DFT results

rhombohedral YTaN<sub>2</sub> in R-3m, #166 by PBEsol => formation energy from the elements -1.56 eV/atom
orthorhombic SrLuAuSTe<sub>2</sub> in Cmcm, #63 by PBEsol => bulk elastic modulus 53 GPa
trigonal CdZn<sub>3</sub>S<sub>3</sub>Te in P3m1, #156, uniaxial strain ∥ [1-100]: -1.5% by PET-MAD-S 1.6 (machine-learned potential) (remark: without LO-TO splitting) => highest-frequency Γ mode without LO–TO splitting 335 cm-1
tetragonal AgCu<sub>2</sub>Br<sub>4</sub> in I-4, #82, lattice fixed to that of AgCu<sub>2</sub>I<sub>4</sub> by MS2 => density of electronic states g(E) within roughly 0.2 eV on either side of the Fermi level 1.258 states/eV per atom
cubic ZrPdSn in F-43m, #216, +1% biaxial strain parallel to (111) by PET-MAD-S 1.6 (machine-learned potential) => lowest zone-center optical phonon frequency (negative if imaginary) 169.0 cm-1
rhombohedral Li<sub>4</sub>RaSb<sub>2</sub> in R-3m, #166, +0.5% biaxial strain parallel to (0001) by PBEsol => volume per atom 25.0 Å³ per atom
hexagonal Ti<sub>3</sub>Co<sub>2</sub>In<sub>3</sub> in P-62m, #189 by MACE-MPA-0 (machine-learned potential) => Voigt–Reuss–Hill shear modulus 52.73 GPa, Young's modulus (Voigt–Reuss–Hill average) 138.3 GPa, c<sub>11</sub> 208.1 GPa, c<sub>12</sub> 105.3 GPa, c<sub>13</sub> 78.55 GPa, c<sub>33</sub> 169.2 GPa
tetragonal cadmium thioindate in I-42m, #121, lattice fixed to that of CdIn<sub>2</sub>Se<sub>4</sub> by PBEsol => lowest zone-center optical phonon frequency (negative if imaginary) 68.01 cm-1